Simulation summary

Sr2CoCuP2 in P-6m2, (11-20) surface, 7.8 Å film; DFT (PBEsol); surface energy γ: 1.09 J m-2
Mo₂NbSe₄Te₂, Mo-site Cr (next to 6 Se) in a sheet, 1 out of 6; AM05 (remark: doubtful: the cells may differ in a second way, such as a distortion that only some of them made, so their differences needn't come from the stated change); work function: 5.19 eV
CuPt₂Y in I4/mmm, No. 139; HSE06 hybrid DFT; near-Fermi-level density of states (DOS, window half-width ≈ 0.4 eV): 0.267 states/eV per atom
Bi₂KRbO₄ (100) in C2, No. 5, 13.1 Å thick film; r2SCAN meta-GGA; VBM depth below vacuum: 5.20 eV
Sn₆SSe₅ (010) in C2/m, No. 12, 18.9 Å thick film; HISS; work function: 4.31 eV
VLiN₂ in I4̄2d, No. 122, vanadium-site Sn, 1 out of 10; DFT (PBEsol); net spin magnetisation per cell: 0.999 μB; highest spin magnetic moment among all atomic sites: 0.063 μB
Ni₂YLaGe₄ in C2, No. 5, Ge-site Sb (site 1 of 4), 1 out of 16; r²SCAN+rVV10; substitution energy: 0.40 eV
HfZrN2 in Pmmn, Nb substituting for Hf, 1 in 8; HSE12; near-Fermi-level density of states (DOS, window half-width ≈ 0.4 eV): 0.196 states/eV per atom
La₂Mg (100) in Cmcm, No. 63, 5.7 Å thick film; HSE06 hybrid DFT; calculated band gap: 0.00 eV
InGeGaTe₃ in P3m1, No. 156, neutral Te interstitial, relative to the pure elements, supercell of 24 atoms; BLYP (remark: doubtful: it includes the strain energy of another functional's geometry); defect formation energy: 4.54 eV
ZnPd₂Mg in I4/mmm, No. 139, neutral missing Mg atom, relative to the pure elements, supercell of 32 atoms; r2SCAN meta-GGA; defect formation energy: 2.08 eV
W₂Nb₂S₇Te in P3m1, No. 156; r²SCAN+D3(BJ); near-Fermi-level density of states (DOS, window half-width ≈ 0.4 eV): 0.429 states/eV per atom
In₃Y₉O₂ in P3̄m1, No. 164, In-site Cd (site 1 of 2), 1 out of 6; HSE06 hybrid DFT; near-Fermi-level density of states (DOS, window half-width ≈ 0.4 eV): 0.690 states/eV per atom
TlPbBr3 in Cmcm, (100) surface, 8.7 Å film; HSE06 hybrid DFT; VBM depth below vacuum: 6.53 eV
GaInZn₂Pt₄ in Amm2, No. 38; DFT (PBEsol); ΔEf: -0.50 eV atom⁻¹
Ni₃Si₄ (010) in C2/m, No. 12, 5.4 Å thick film; r2SCAN meta-GGA; calculated band gap: 0.00 eV
TaW2Mo8 in C2/m, (001) surface, 11.9 Å film; DFT (PBEsol); surface energy γ: 3.61 J m-2
ZrTl₂Br₆ in R3̄, No. 148, Tl-site Cd, 1 out of 8; rVV10; calculated largest gap near EF: 1.634 eV; calculated energy gap between occupied and unoccupied states: 0.186 eV
HfNbN2 in Pbcm; BEEF-vdW; near-Fermi-level density of states (DOS, window half-width ≈ 0.4 eV): 0.312 states/eV per atom
AlGa₂NAs₂ (010) in Cm, No. 8, 5.6 Å thick film; MACE-MPA-0 (machine-learned potential); surface energy γ: 0.54 J m-2
TiMnPtAl in F-43m, (110) surface, 8.5 Å film; DFT-LDA (remark: doubtful: it includes the strain energy of another functional's geometry); surface energy γ: 2.73 J m-2
Pt₁₄CoV in P4/mmm, No. 123, neutral missing Pt atom (site 2 of 5), 32-atom supercell; DFT (PBEsol) (remark: doubtful); net spin magnetisation per cell: 7.025 μB
Ca3Pd2 in R-3, neutral Pd-on-Ca antisite (14-fold site), 30-atom cell; BEEF-vdW; near-Fermi-level density of states (DOS, window half-width ≈ 0.4 eV): 0.442 states/eV per atom
Cd4As7P in P1; HSEsol (remark: doubtful: it includes the strain energy of another functional's geometry); enthalpy of mixing ΔH_mix from the Pna21 end members CdP₂ and CdAs₂: 8.181 meV per atom